DFT results

## amorphous multicomponent oxide with In, Ga and Zn cations in a mole ratio of 2:1:3, Zn atom (neighbours O at 1.93, 2.03, 2.09 and 2.09 Å; H at 1.74 Å; nearest metal Zn at 3.04 Å; 1.74 Å from the defect) at interstitial H (charge -1; as H on metal; nearest metals Zn at 1.7 Å, In at 1.8 Å, Zn at 2.7 Å, Zn at 2.8 Å and Zn at 3.0 Å)
r²SCAN ΔSCF results
remark: not checked against measurements; a learned potential made the glass; usually not the lowest form at this charge; includes a lasting rearrangement of the glass; without the cell's charged background, about 0.2 eV higher per unit of positive charge
core-level Zn 2p binding-energy shift (relative to its element's mean in the defect-free film): -0.52 eV